According to r²SCAN, Al_Zn + H near the interface of amorphous Al₂O₃ on amorphous InGaZn₄O₇ (z = 6.7 Å into amorphous InGaZn₄O₇, with z = 0 at interface 1) (remark: one site in one model; shallow levels aren't counted) has a stable charge state across the a-InGaZn₄O₇ band gap of 2 e. At the HISS level, an O vacancy near the interface of amorphous HfO2 on amorphous InGaZn4O7 (0.2 Å into the amorphous HfO2 from interface 1) (remark: one site in one model; shallow levels aren't counted; the defect moves or rebonds away from this site; a lower structure may be missing) shows a stable charge state across the a-InGaZn₄O₇ band gap of 2 e.